According to r2SCAN, Pt₅CoAs (P4/mmm, no. 123) has an electrons per atom (filled shells, As 4p) of 3.5 and a band centre from the Fermi level (filled shells, As 4p) of -5.59 eV.
According to r2SCAN+U, PtCoPr₂O₆ (P2₁/c, no. 14) has an electrons per atom (filled shells, O 2p) of 4.9 and a band centre from the valence band top (filled shells, O 2p) of -3.19 eV.